[B3LYP-D4/C-PCM] reaction intermediate for cleavage of the Sc–N bond in Sc(OH)F(H2O)-NHSc(OH)2(H2O) (ScN cluster model) by H3PO4 in aqueous solution, 3 further explicit waters, etchant at 1 mol/L, a path on which the metal first binds the new group; at this point: with the bond whole and a new group other than water on the metal: length of the Sc–N bond to the leaving group = 2.173 angstrom